BaPt2Al9 (I41/amd) by DFT (r2SCAN) -> average volume of barium atoms by Bader partitioning 24.5 Å3, average volume of platinum atoms by Bader partitioning 34.8 Å3, average volume of aluminum atoms by Bader partitioning 13.2 Å3
scandium magnesium silicide (ScMgSi) (I4/mmm) by DFT (r2SCAN) -> bare plasma frequency ω$_{pl}$ 3.07 eV, v$_F$,rms 4.60 ×10⁵ m/s, interconnect figure of merit ρλ 25.0 ×10⁻¹⁶ Ω m², smallest principal plasma frequency 1.82 eV, maximum plasma energy ħω_p 3.53 eV, product of resistivity and electron mean free path along the most favourable axis 19.1 ×10⁻¹⁶ Ω m²
La2MoO6 (P21/c) by DFT (r2SCAN) -> elastic modulus c$_{46}$ 4.4 GPa
Zr$_2$ZnGa$_2$ intermetallic (Fdd2) by DFT (r2SCAN) -> elastic modulus c$_{11}$ 235 GPa, elastic modulus c$_{12}$ 71.5 GPa, elastic modulus c$_{13}$ 54.0 GPa, elastic modulus c$_{22}$ 211 GPa, elastic modulus c$_{23}$ 81.7 GPa, elastic modulus c$_{33}$ 228 GPa
FrIrTeO6 (Imma) by DFT (r2SCAN) -> EFG tensor eigenvalue V$_{zz}$ for Fr -5.07 ×10²¹ V/m², EFG asymmetry parameter η at the Fr site 0.82, EFG tensor eigenvalue V$_{zz}$ for Te 11.9 ×10²¹ V/m², EFG asymmetry parameter η at the Te site 0.63
LiTl3Mn2Br9 (P-3m1) by r2SCAN+U+rVV10 -> mean atomic volume 28 Å³ per atom
eveite (Mn$_2$(AsO$_4$)(OH)) by hybrid DFT (HSE06) -> computed direct gap E$_g$^dir 3.16 eV
strontium indium niobium oxide (Sr$_2$InNbO$_6$) (Fm$\bar{3}$m) by r2SCAN shifted to the HSE06 gap -> direct absorption edge (α = 10 μm⁻¹) 5.57 eV, α$_{dir}$(589 nm) 0.00 per μm, ideal solar cell efficiency η (thickness L = 0.5 μm, direct absorption) 0.0 %
barium ruthenium oxide (Ba$_5$Ru$_2$O$_{10}$) (P6$_3$/mmc) by hybrid DFT (HSE06) -> computed band gap E$_g$ 2.3 eV
Pd$_8$AsP$_2$ (C2/m) by DFT (r2SCAN) -> absorptive part of the interband relative permittivity at 0.5 eV 60, absorptive part of the interband relative permittivity at 0.75 eV 39, absorptive part of the interband relative permittivity at 1 eV 32, absorptive part of the interband relative permittivity at 1.25 eV 25, absorptive part of the interband relative permittivity at 1.5 eV 25, absorptive part of the interband relative permittivity at 2 eV 19
Cs3BiF7 (Cm) by DFT (r2SCAN) -> EFG tensor eigenvalue V$_{zz}$ for Bi 8.46 ×10²¹ V/m², EFG asymmetry parameter η at the Bi site 0.31, magnitude of C$_Q$(Bi) 86.3 MHz, position of the highest-frequency peak in the bismuth NQR spectrum 14.3 MHz
Hf$_2$MoPt intermetallic (P4/mmm) by DFT (r2SCAN) -> shear modulus μ 66.4 GPa, Young modulus 178 GPa, Poisson's ratio ν 0.34, D$_{calc}$ 14.9 g/cm^3, bulk modulus under hydrostatic loading 184 GPa, elastic anisotropy index Aᵁ 0.17
zirconium oxide (Zr$_6$O) (Pnma) by DFT (r2SCAN) -> zirconium 4d density of states at the Fermi energy per eV per zirconium atom 0.82, oxygen 2p density of states at the Fermi energy per eV per oxygen atom 0.031
silver scandium sulfide (AgSc$_5$S$_8$) (F$\bar{4}$3m) by DFT (r2SCAN) -> elastic modulus c$_{11}$ 97.3 GPa, elastic modulus c$_{12}$ 65.3 GPa, elastic modulus c$_{44}$ 30.0 GPa
calcium scandium tantalum oxide (Ca$_2$ScTaO$_6$) (P2$_1$/m) by DFT (r2SCAN) -> EFG tensor eigenvalue V$_{zz}$ for Sc -5.17 ×10²¹ V/m², EFG asymmetry parameter η at the Sc site 0.14, magnitude of C$_Q$(Sc) 27.5 MHz, position of the highest-frequency peak in the scandium NQR spectrum 5.89 MHz, EFG tensor eigenvalue V$_{zz}$ for Ta 26.6 ×10²¹ V/m², EFG asymmetry parameter η at the Ta site 0.16
Sr2Mg6Zn3 (P-62m) by DFT (r2SCAN) (remark: metallic, and in good metals electrons carry most of the heat) -> bulk-to-shear modulus ratio 4.25, longitudinal speed of sound 3.84 km/s, v$_t$ 1.62 km/s, v$_m$ 1.84 km/s, Debye temperature θ$_D$ 185 K, κ$_{min}$ 0.45 W/(m K)